First-principles data

1. TaWSe3Te (space group P3m1), neutral point defect Te(W) (next to 6 Se), supercell size: 36 atoms, reference: pure elements: r²SCAN+rVV10 (remark: doubtful: the cells may differ in a second way, such as a distortion that only some of them made, so their differences needn't come from the stated change) ΔE_f 3.80 eV
2. layered hexagonal MgMoN2, point defect Cu(Mo), 1 of 8 replaced: PBEsol (remark: doubtful: the cell isn't fully relaxed) net spin magnetisation per cell 2.125 μ_B, highest spin moment of any atom 0.399 μ_B
3. Zn4SSeTe2 (space group R3m), point defect Hg(Zn) (next to 3 S and 1 Te), 1 of 16 replaced: optPBE-vdW substitution energy E_sub 1.00 eV
4. HgZn5S6 (space group P3m1), Cl substituting for S (site 5 of 6), 1 in 24: MACE-MPA-0 (machine-learned potential) substitution energy E_sub 0.00 eV